Computed values

We ran LDA on r²SCAN+rVV10 geometries on a free-standing (001) film of 7 cation layers cut from tetragonal (P42/nmc) Hf0.5Zr0.5O2 (indexed on a 3.6 × 3.6 × 5.2 Å cell, Hf and Zr in alternate planes, bare) (remark: not checked against measurements) and found that its surface energy γ (mean of both faces) is 1.7 J/m², its ΔE vs. bulk monoclinic (P21/c) is 473.0 meV per cation, its parent-crystal ΔE vs. bulk monoclinic (P21/c) is 84.5 meV per cation and its absolute vacuum-level difference between the two surfaces is 0.01 eV.

We ran r²SCAN+rVV10 on a substrate-free HfO<sub>2</sub> film 6 cation layers thick, cut parallel to the (010) plane of the monoclinic P21/c crystal (O → NH substitution, 1 per 26 Å² on each side) (remark: not checked against measurements) and found that its surface energy γ (mean of both faces, relative to the crystal and free NH3 and H2O at 0 K) is 2.5 J/m², its relative energy ΔE with the bulk m-phase (P21/c) and isolated NH<sub>3</sub> and H<sub>2</sub>O at 0 K as reference states is 671.4 meV per cation and its surface functionalization energy per O replaced by NH (from the bare film, reactant NH<sub>3</sub>, byproduct H<sub>2</sub>O, negative if downhill) is 1.075 eV.

We ran RPBE//rev-vdW-DF2 on a (100)-oriented RuSi surface (Pm-3m) (outer planes as cut: Ru/Si/Ru/Si at depths of 0.0/1.5/2.9/4.4 Å) (remark: not checked against measurements) and found that its surface energy γ (at mid-range chemical potentials) is 2.6 J/m².

We ran RPBE//rev-vdW-DF2 on a (010)-oriented ZrSi<sub>2</sub> surface (Cmcm) (outer planes as cut: Zr/Si/Si/Zr at depths of 0.0/0.8/2.3/3.1 Å, axes: 3.7 × 14.8 × 3.7 Å) (remark: not checked against measurements) and found that its surface energy γ (at mid-range chemical potentials) is 2.0 J/m².